Computed values

| formula | symmetry | system | method | remark | result | observed |
|---|---|---|---|---|---|---|
| TlInZnSiTe4 | I222 | - | r²SCANh+SOC | - | volume per atom 30.8 Å³/atom | - |
| Ti2WCu | P4/mmm | - | HSE06 hybrid DFT | doubtful: it includes the strain energy of another functional's geometry | enthalpy of formation 0.00 eV/atom | - |
| ScAlO3 | P2_1/m | - | GGA-PBEsol | doubtful | harmonic mean of the directional hole effective masses 2.296 m_e | - |
| Ru5Cu | P-62m | - | GGA-PBEsol | without LO-TO splitting | highest Γ-point phonon frequency 262 cm⁻¹ | - |
| TiWGe2Si2 | F222 | - | AM05 | - | enthalpy of formation -0.39 eV/atom | - |
| HfV2C2 | R-3m | - | GGA-PBEsol | - | basal-plane ρλ 18.24 10⁻¹⁶ Ω m²; ρλ along the c-axis 20.82 10⁻¹⁶ Ω m²; Poisson's ratio (Voigt–Reuss–Hill average) 0.277; aggregate compressional wave velocity V_P 6.548 km s⁻¹; transverse elastic wave velocity in the polycrystal 3.635 km s⁻¹; Debye temperature Θ_D from the average sound velocity 536.2 K | - |
| Pt2CuZn | Cmmm | - | HSE12s | without LO-TO splitting | highest Γ-point phonon frequency 225 cm⁻¹ | - |
| WRu2Ni | I4/mmm | - | AM05 | - | volume per atom 13.1 Å³/atom | - |
| HgZn3STe3 | P3m1 | - | GAM | - | lowest Γ-point phonon frequency excluding acoustic modes (imaginary reported as negative) 23.86 cm⁻¹ | - |
| LaCoPt2Al2 | Cccm | - | GGA-PBEsol | - | B_0 151 GPa | - |
| CsNa2RhCl6 | R-3 | - | r2SCAN meta-GGA | - | ρ_calc 2.651 g/cm3; average distance from each atom to its closest neighbor 2.555 Å; cell length a 6.672 Å; lattice constant c 24.10 Å; average of the 6 shortest interatomic distances from the Na site 2.769 Å | - |
| Sr2PdPtH8 | C2/m | - | HSE06 hybrid DFT | - | lowest Γ-point phonon frequency excluding acoustic modes (imaginary reported as negative) 60.50 cm⁻¹ | - |
| Sn3Si6C | Imm2 | +3% biaxial strain in the (001) plane | GGA-PBEsol | - | maximum first-shell C–neighbour separation r_max 2.327 Å; out-of-plane strain normal to (001) -2.728 % | - |
| CaMg2P2 | P-3m1 | - | GGA-PBEsol | - | static dielectric constant κ 14.8 | - |
| HfCuP | P-6m2 | - | HISS+SOC | - | volume per atom 14.7 Å³/atom | - |
| HfMoSi2C4 | P3m1 | -2% biaxial strain in the (0001) plane | r2SCAN meta-GGA | - | volume per atom 12.0 Å³/atom | - |
| scheelite-type ZrSiO4 | - | - | HSE06+BSE | - | ground-state direct-exciton binding energy 0.924 eV; lowest optically allowed excitonic transition energy 5.137 eV; RI at 589 nm (incl. excitons) 2.031 | ZrSiO4 (zircon, I41/amd): refractive index 1.95 (average) |
| MgCd3S4 | C2/m | lattice fixed to that of MgCd3Se4 | r2SCAN meta-GGA | without LO-TO splitting | highest Γ-point phonon frequency 251 cm⁻¹ | - |
| Al3GaO4 | P1 | +1.2% [001] uniaxial strain | PET-MAD-S 1.6 (machine-learned potential) | - | volume per atom 14.8 Å³/atom | - |
| Ag4Zn2Al | Cmmm | - | GGA-PBEsol | - | B_0 102 GPa | - |
| CsSiTe3 | P-1 | - | PET-OMat-S+D3(BJ) (machine-learned potential) | - | enthalpy of formation -0.44 eV/atom | - |
| Ti4Cu3Hg | I4/mmm | - | GGA-PBEsol | - | D(E) averaged from about 0.4 eV below to about 0.4 eV above E_F 1.124 states/eV per atom; Voigt–Reuss–Hill shear modulus 29.37 GPa; Young's modulus (Voigt–Reuss–Hill average) 82.18 GPa; ω_max(Γ) of the simulation cell 306.0 cm⁻¹; energy relative to the composition-weighted average of TiHg and TiCu in their P4/mmm forms 39.89 meV per atom; Poisson's ratio (Voigt–Reuss–Hill average) 0.399 | - |
| Ti2Zr2BiSb | Cmcm | - | PBEsol+DMFT | - | max. long-lived d moment (PM state) 0.422 μ_B; maximum instantaneous local moment of a d shell 1.743 μ_B; ratio of the quasiparticle effective mass to the band mass 1.256 | - |
| Ba4N2HCl | R-3m | - | r2SCAN meta-GGA | - | static dielectric constant κ 54.8 | - |